Calculated properties

With r²SCAN, we obtain for Pb on the Al site (Pb_Al) (site 1 of 2) in ordered In₀.₆Al₀.₄P (Cm) (1-in-6 replacement) (remark: doubtful) a net spin moment of the cell of 0.250 μB and a largest spin moment on one atom of 0.029 μB.
Calculations on a neutral vacant Al site (Va_Al) (3-fold site) in Al₅Ba₅Si (P-6m2) (supercell size: 44 atoms, reference: pure elements) with GGA-PBEsol yield a defect formation energy of 1.09 eV.
With GGA-PBEsol, we obtain for Ni on the Co site (Ni_Co) (next to 7 Si and 1 V) in Co₂VSi₃ (R3m) (1-in-8 replacement) a substitution energy of -0.08 eV.
Calculations on a (001)-cut slab of Ru₆Mo (film thickness ~12 Å, {210}-oriented with respect to the parent cubic axes, Co in place of the outermost Ru) with r²SCAN yield a density of states within about 0.2 eV of the Fermi level of 1.009 states/eV per atom, a spin polarisation near the Fermi level of -6.70 % and a largest spin moment on one atom of 1.911 μB.
Calculations on the (110) face of NiPt₂Fe₃ (P4/mmm) (5.6 Å thick) with HISS yield a density of states within about 0.2 eV of the Fermi level of 0.267 states/eV per atom, a spin polarisation near the Fermi level of -19.31 % and a largest spin moment on one atom of 3.551 μB.
With PET-MAD-S 1.6 (machine-learned potential), we obtain for ordered MgS₀.₂Se₀.₈ (I-4) an elastic constant C44 of 26.54 GPa, a highest zone-centre vibration of the computed cell of 327.4 cm⁻¹, a Poisson's ratio (Hill average) of 0.336, a longitudinal speed of sound in a polycrystal of 4.904 km/s, a transverse speed of sound in a polycrystal of 2.436 km/s and an elastic Debye temperature of 276.2 K.
Calculations on NiCoPd₈Fe₆ (Cmmm) with BEEF-vdW yield a net moment of 1.44 μB/atom.
Calculations on lithium thiogallate (I-42d) with GGA-PBEsol yield a hole mass (harmonic mean over directions) of 0.583 m_e, a shear modulus (Hill average) of 20.47 GPa, a Young's modulus (Hill average) of 53.72 GPa, an elastic constant C11 of 66.15 GPa, an elastic constant C12 of 32.29 GPa and an elastic constant C13 of 42.51 GPa.
Calculations on a neutral N self-interstitial (Nᵢ) in Hf₄BN₃ (Pm-3m) (supercell size: 32 atoms, reference: pure elements) with r²SCAN yield a defect formation energy of 1.74 eV.
Calculations on the (101) face of Ga₃NbZr₄ (I4/mcm) (4.7 Å thick) with GGA-PBEsol yield a work function of 3.66 eV.
With GGA-PBEsol, we obtain for a (100)-cut slab of CuWTi (thickness ≈ 8 Å, indices referred to the ordered cell) a work function of 3.93 eV.
Calculations on Sb on the Te site (Sb_Te) (next to 3 Na, 1 Sr and 2 Th) in ThSrNa₂Te₄ (P2/m) (1-in-16 replacement) with r²SCAN yield a substitution energy of 2.29 eV.